DFT results

Formula  System  Method  Remark  Result
a-In-Ga-O (cation ratio In:Ga = 1:2)  In atom (bonded to 5 O; to 6 O without the defect; 2.37 Å from the defect) at an O vacancy (charge +2; the missing O was bonded to 3 In and 1 Ga; nearest metals Ga at 2.3 Å, In at 2.3 Å, In at 2.4 Å, In at 2.7 Å and Ga at 2.9 Å)  r2SCAN meta-GGA  not checked against measurements; a learned potential made the glass; without the cell's charged background, about 0.2 eV higher per unit of positive charge; with the core hole its sign may differ  initial-state In 1s core-level shift (CLS) from the mean In binding energy in the defect-free film 0.45 eV; initial-state In 1s core-level binding energy shift relative to the same atom in the defect-free structure 0.11 eV
amorphous In-Ga-Zn-O (In:Ga:Zn = 2:1:3)  In atom (bonded to 5 O and 1 H; to 6 O without the defect; 2.06 Å from the defect) at an O vacancy holding two H (charge 0; as two H on metals; the missing O was bonded to 4 In; nearest metals In at 2.2 Å, In at 2.3 Å, In at 2.4 Å, In at 2.8 Å and Zn at 3.0 Å)  r2SCAN meta-GGA  not checked against measurements; a learned potential made the glass; with the core hole its sign may differ  initial-state In 1s core-level shift (CLS) from the mean In binding energy in the defect-free film 0.16 eV; initial-state In 1s core-level binding energy shift relative to the same atom in the defect-free structure 0.42 eV
amorphous In-Ga-Zn-O (In:Ga:Zn = 10:1:1)  In atom (bonded to 6 O; to 7 O without the defect; 2.38 Å from the defect) at an O vacancy (charge +2; the missing O was bonded to 2 In and 1 Ga; nearest metals Ga at 1.3 Å, In at 2.4 Å, In at 2.5 Å, Zn at 2.9 Å and In at 3.3 Å)  r2SCAN meta-GGA  not checked against measurements; a learned potential made the glass; includes a lasting rearrangement of the glass; without the cell's charged background, about 0.2 eV higher per unit of positive charge; with the core hole its sign may differ  initial-state In 1s core-level shift (CLS) from the mean In binding energy in the defect-free film 0.03 eV; initial-state In 1s core-level binding energy shift relative to the same atom in the defect-free structure 0.20 eV
a-In-Ga-O (cation ratio In:Ga = 3:1)  In atom (bonded to 5 O and 1 H; to 5 O without the defect; 1.94 Å from the defect) at interstitial H (charge -1; as H on metal; nearest metals In at 1.8 Å, In at 1.9 Å, Ga at 2.8 Å, In at 3.1 Å and In at 3.4 Å)  r2SCAN meta-GGA  not checked against measurements; a learned potential made the glass; usually not the lowest form at this charge; without the cell's charged background, about 0.2 eV higher per unit of positive charge; with the core hole its sign may differ  initial-state In 1s core-level shift (CLS) from the mean In binding energy in the defect-free film -0.43 eV; initial-state In 1s core-level binding energy shift relative to the same atom in the defect-free structure -0.44 eV
am-In2O3  In atom (bonded to 4 O; 3.18 Å from the defect) at interstitial H (charge +1; as a hydroxyl; nearest metals In at 2.7 Å, In at 2.7 Å, In at 2.7 Å, In at 3.2 Å and In at 3.8 Å)  r2SCAN meta-GGA  not checked against measurements; a learned potential made the glass; the structure isn't a minimum in HSE06; without the cell's charged background, about 0.2 eV higher per unit of positive charge; with the core hole its sign may differ  initial-state In 1s core-level shift (CLS) from the mean In binding energy in the defect-free film -0.02 eV; initial-state In 1s core-level binding energy shift relative to the same atom in the defect-free structure 0.17 eV
a-In-Zn-O (cation ratio In:Zn = 1:1)  In atom (neighbours O at 2.17, 2.20, 2.20, 2.23, 2.30 and 2.45 Å; nearest metal In at 3.03 Å), quenched sample no. 5, free of defects  r2SCAN meta-GGA  not checked against measurements; a learned potential made the glass  initial-state In 1s core-level shift (CLS) from the mean In binding energy in the defect-free film 0.50 eV
amorphous In-Zn oxide (In:Zn = 2:1)  In atom (with a share of the trapped electrons; neighbours O at 2.18, 2.21, 2.24 and 2.31 Å; nearest metal In at 2.81 Å; 2.14 Å from the defect) at an O vacancy holding one H (charge -1; as H on metal; the missing O was bonded to 3 In and 1 Zn; nearest metals In at 1.9 Å, In at 2.1 Å, In at 2.6 Å, Zn at 2.7 Å and In at 2.9 Å)  r2SCAN meta-GGA  not checked against measurements; a learned potential made the glass; it may ionize in a larger cell; metals trap two of the electrons, and in HSE06 such forms are almost never as stable as charge +1; without the cell's charged background, about 0.2 eV higher per unit of positive charge; with the core hole its sign may differ  initial-state In 1s core-level shift (CLS) from the mean In binding energy in the defect-free film 0.48 eV; initial-state In 1s core-level binding energy shift relative to the same atom in the defect-free structure 0.12 eV
amorphous In-Zn oxide (In:Zn = 5:1)  In atom (bonded to 5 O; 2.58 Å from the defect) at interstitial H (charge +1; as a hydroxyl; nearest metals In at 2.6 Å, In at 2.7 Å, In at 2.8 Å, In at 2.9 Å and In at 3.1 Å)  r2SCAN meta-GGA  not checked against measurements; a learned potential made the glass; without the cell's charged background, about 0.2 eV higher per unit of positive charge; with the core hole its sign may differ  initial-state In 1s core-level shift (CLS) from the mean In binding energy in the defect-free film 0.59 eV; initial-state In 1s core-level binding energy shift relative to the same atom in the defect-free structure 0.31 eV
a-In-Ga-O (cation ratio In:Ga = 2:1)  In atom (with a share of the trapped electrons; neighbours O at 2.15, 2.16, 2.21, 2.29 and 2.50 Å; nearest metal In at 3.01 Å; 2.0 Å from the defect) at an O vacancy (charge 0; the missing O was bonded to 3 In and 1 Ga; nearest metals In at 2.0 Å, In at 2.1 Å, In at 2.1 Å, Ga at 2.3 Å and Ga at 4.0 Å)  r2SCAN meta-GGA  not checked against measurements; a learned potential made the glass; it may ionize in a larger cell; with the core hole its sign may differ  initial-state In 1s core-level shift (CLS) from the mean In binding energy in the defect-free film 0.20 eV; initial-state In 1s core-level binding energy shift relative to the same atom in the defect-free structure 0.40 eV
amorphous In-Ga-Zn-O (In:Ga:Zn = 2:3:1)  In atom (bonded to 5 O; 3.64 Å from the defect) at an O vacancy (charge 0; the missing O was bonded to 2 In, 1 Ga and 1 Zn; nearest metals Zn at 1.6 Å, Ga at 1.7 Å, In at 2.4 Å, In at 2.6 Å and In at 3.5 Å)  r2SCAN meta-GGA  not checked against measurements; a learned potential made the glass; with the core hole its sign may differ  initial-state In 1s core-level shift (CLS) from the mean In binding energy in the defect-free film 0.15 eV; initial-state In 1s core-level binding energy shift relative to the same atom in the defect-free structure -0.04 eV
amorphous In-Ga-Zn-O (In:Ga:Zn = 5:1:3)  In atom (bonded to 5 O; to 7 O without the defect; 3.69 Å from the defect) at interstitial H (charge -1; as a hydroxyl; nearest metals Ga at 2.3 Å, Zn at 2.4 Å, In at 2.7 Å, Zn at 2.8 Å and In at 2.9 Å)  r2SCAN meta-GGA  not checked against measurements; a learned potential made the glass; it may ionize in a larger cell; metals trap two of the electrons, and in HSE06 such forms are almost never as stable as charge +1; includes a lasting rearrangement of the glass; without the cell's charged background, about 0.2 eV higher per unit of positive charge; with the core hole its sign may differ  initial-state In 1s core-level shift (CLS) from the mean In binding energy in the defect-free film -0.14 eV; initial-state In 1s core-level binding energy shift relative to the same atom in the defect-free structure -0.22 eV
amorphous In-Ga-Zn-O (In:Ga:Zn = 3:2:1)  In atom (bonded to 6 O; 3.85 Å from the defect) at an O vacancy (charge +2; the missing O was bonded to 4 In; nearest metals In at 2.3 Å, In at 2.4 Å, In at 2.6 Å, In at 2.7 Å and Ga at 3.3 Å)  r2SCAN meta-GGA  not checked against measurements; a learned potential made the glass; the structure isn't a minimum in HSE06; without the cell's charged background, about 0.2 eV higher per unit of positive charge; with the core hole its sign may differ  initial-state In 1s core-level shift (CLS) from the mean In binding energy in the defect-free film 0.55 eV; initial-state In 1s core-level binding energy shift relative to the same atom in the defect-free structure 0.24 eV